Simulation summary

AM05 predicts that cubic Ba1 Pd1 Sr3 (space group No. 221) (remark: doubtful: it includes the strain energy of another functional's geometry) has a ΔHf of -0.22 eV atom⁻¹.
rev-vdW-DF2 predicts that monoclinic ordered MoS₀.₅Se₀.₅Te (space group No. 12) has a ΔHf of -0.51 eV atom⁻¹.
SevenNet-l3i5 (machine-learned potential) gives cubic Cl6 Cs2 Mn1 Tl1 (space group No. 225) a ΔHf of -1.48 eV atom⁻¹.
r2SCAN predicts that HfSi2 (space group P6222) has a ΔHf of -0.46 eV atom⁻¹.
r2SCAN predicts that tetragonal Al2 La1 Y1 (space group No. 123) has a ΔHf of -0.43 eV atom⁻¹.
MACE-MPA-0 (machine-learned potential) predicts that orthorhombic Ir1 La3 (space group No. 62) has a ΔHf of -0.50 eV atom⁻¹.
r2SCAN gives rhombohedral Bi1 Sb1 Sn1 Zn1 (space group No. 160) a ΔHf of 0.02 eV atom⁻¹.
PBEsol gives monoclinic ordered SrPb₂Te₀.₅Se₂.₅ (space group No. 5) a ΔHf of -0.99 eV atom⁻¹.
PBEsol gives Mg2NiAg (space group P4/mmm) a ΔHf of -0.16 eV atom⁻¹.
MS-PBEl gives orthorhombic ordered CdSnAs₁.₅P₀.₅ (space group No. 42) a ΔHf of -0.09 eV atom⁻¹.
r2SCAN predicts that LaB2C6 (space group P6/mmm) has a ΔHf of -0.33 eV atom⁻¹.
PBEsol gives tetragonal Ag1 Bi1 Sn1 (space group No. 107) a ΔHf of 0.04 eV atom⁻¹.
LDA gives tetragonal Co1 Ni2 W1 (space group No. 139) (remark: doubtful: it includes the strain energy of another functional's geometry) a ΔHf of -0.14 eV atom⁻¹.
r2SCAN+D3(BJ) predicts that tetragonal As1 Bi1 Li2 Mg2 (space group No. 115) (remark: doubtful: it includes the strain energy of another functional's geometry) has a ΔHf of -0.69 eV atom⁻¹.
r2SCAN gives rhombohedral Hf3 S2 Se1 Te3 (space group No. 146) (remark: doubtful: it includes the strain energy of another functional's geometry) a ΔHf of -1.35 eV atom⁻¹.
HSE06 gives monoclinic Pb1 S2 Sn1 (space group No. 12) (remark: doubtful: it includes the strain energy of another functional's geometry) a ΔHf of -0.46 eV atom⁻¹.
PET-OMat-S (machine-learned potential) predicts that tetragonal La1 Pd4 Sn2 (space group No. 140) has a ΔHf of -0.74 eV atom⁻¹.
r2SCAN-L gives Ti6AlSnC2 (space group Fm-3m) a ΔHf of -0.64 eV atom⁻¹.
rev-vdW-DF2 predicts that InGa2Te2Se (space group Cm) has a ΔHf of -0.36 eV atom⁻¹.
optB88-vdW predicts that orthorhombic Ga1 Mg3 Pd1 (space group No. 59) (remark: doubtful: it includes the strain energy of another functional's geometry) has a ΔHf of -0.40 eV atom⁻¹.
PBEsol predicts that cubic Ni1 Pt3 Si4 Ta4 (space group No. 215) has a ΔHf of -0.36 eV atom⁻¹.
rVV10 gives a sheet of Hf4PtS10 (space group C2/m) (1 layer) a ΔHf of -1.33 eV atom⁻¹.
PBEsol predicts that PbSiGe16C2 (space group Pm) has a ΔHf of 0.33 eV atom⁻¹.
PBEsol gives Y4NiRu3Ga (space group Cm) a ΔHf of -0.40 eV atom⁻¹.
SevenNet-l3i5 (machine-learned potential) predicts that monoclinic Mg1 Pb2 Se5 Sn2 (space group No. 8) has a ΔHf of -0.62 eV atom⁻¹.
PBEsol predicts that rhombohedral Au3 Bi2 Na2 Rb1 (space group No. 166) has a ΔHf of -0.30 eV atom⁻¹.
r2SCAN gives hexagonal Co1 Mn5 (space group No. 189) (remark: doubtful: it includes the strain energy of another functional's geometry) a ΔHf of 0.46 eV atom⁻¹.
PET-OMat-S (machine-learned potential) predicts that orthorhombic Au1 Ga1 Zr1 (space group No. 62) has a ΔHf of -0.60 eV atom⁻¹.
r2SCAN gives tetragonal Ba1 Ge2 Mn2 (space group No. 139) (remark: doubtful: it includes the strain energy of another functional's geometry) a ΔHf of -0.33 eV atom⁻¹.
r2SCAN+rVV10 gives orthorhombic Co1 Fe5 Pd1 Pt3 (space group No. 25) (remark: doubtful: it includes the strain energy of another functional's geometry) a ΔHf of -0.22 eV atom⁻¹.
r2SCAN+D4 predicts that trigonal Cd2 S1 Se2 Zn1 (space group No. 156) has a ΔHf of -0.81 eV atom⁻¹.
PET-OMAD-S (machine-learned potential) gives Ba2Mg2BiAsH2 (space group P21/m) a ΔHf of -0.73 eV atom⁻¹.